DFT (r2SCAN) run on C16 copper dialuminide finished: density = 4.52 g/cc, energy above the lowest-energy combination of other phases = 52 meV per atom, cohesive energy of the solid = 3.85 eV per atom, electronic density of states at the Fermi level N(EF) = 0.32 per eV per atom; vs observed: density = 4.357 g/cm³ (C16)